compound, symmetry, case, method, magnetic-ion share of the DMFT DOS at the gap edge where that share is smaller (0 if gapless or if a wide band sets the gap) [%]
TiFeSi2, Pbam, "double counting: fixed, kelvin: 600", r2SCAN+DMFT at 600 K with a fixed double counting, 0.00
CoNi4, I4/m, "double counting: fixed, kelvin: 600", r2SCAN+DMFT at 600 K with a fixed double counting, 0.00
MnIrB₂, Amm2, "double counting: fixed, kelvin: 600", r2SCAN+DMFT at 600 K with a fixed double counting, 0.00
V2SiS4, Pnma, "double counting: following, kelvin: 600", r2SCAN+DMFT at 600 K, 71